Computed values

Sr2RuN2 (space group I4/mmm, tetragonal), on the lattice of Ba2RuN2 by PBEsol → calculated E_gap 0.00 eV
Sr2Cu2NiO2Se2 (space group I4/mmm, tetragonal) by r2SCAN+rVV10 → formation energy per atom -1.52 eV atom⁻¹
Ba3Mg3AsP2H3 (space group R3, rhombohedral) by HISS → calculated minimum direct band gap 3.231 eV
SnHgS2 (space group P3m1, trigonal) by r2SCAN → atomic volume 28.1 Å3/atom
Ba3La (space group Fm-3m, cubic) by r2SCAN → ρ_calc 4.139 g/cm3, average nearest-neighbor distance 4.156 Å, unit-cell parameter a 9.597 Å, mean La-site bond distance (CN = 8) 4.156 Å
Rb2BeO2 (space group Ibam, orthorhombic) by BEEF-vdW → lowest zone-centre optic mode frequency (negative when imaginary) 41.75 1/cm
AlCoB (space group P4/nmm, tetragonal) by r2SCAN → density of states N(E) averaged over approximately EF ± 0.2 eV 0.364 states/eV per atom, directionally averaged bare plasma frequency 5.358 eV, in-plane Drude plasma frequency 5.500 eV, Drude ħω_p (c-axis component) 5.064 eV, ρ0λ averaged over transport directions 10.35 10⁻¹⁶ Ω m², (ρλ)_ab 10.02 10⁻¹⁶ Ω m²
ScZn5 (space group F-43m), on the lattice of ScCu5 by TPSS → density of states N(E) averaged over approximately EF ± 0.2 eV 0.366 states/eV per atom
Sc3Zr (space group P4/mmm, tetragonal) by PET-OMAD-S (machine-learned potential) → modulus of rigidity (Hill average) 25.37 GPa, isotropic Young's modulus in the Voigt–Reuss–Hill (VRH) scheme 66.35 GPa, C11 100.4 GPa, C12 25.24 GPa, C13 45.97 GPa, C33 82.09 GPa
InCdVBr6 (space group P312, trigonal) by HISS → atomic volume 29.0 Å3/atom
Sr3As2 (strontium arsenide) (space group P-3m1, trigonal) by PBEsol → atomic volume 31.7 Å3/atom
Cd2BiSbO6 (space group R-3, rhombohedral) by PBEsol → lowest zone-centre optic mode frequency (negative when imaginary) 71.61 1/cm, orientationally averaged electronic relative permittivity εr,∞ 5.741, long-wavelength refractive index n∞ averaged over polarisation directions 2.396, birefringence n∥ − n⊥ relative to the optic axis -0.158